DFT (r2SCAN) gives Zr<sub>3</sub>C<sub>2</sub>O(010) surface (C2/m) (4.9 Å slab) a mean nearest-neighbour (NN) spacing of 2.248 angstrom, an extent of the slab's atomic coordinates along the surface normal of 3.320 angstrom and a min. internuclear distance of 2.235 angstrom.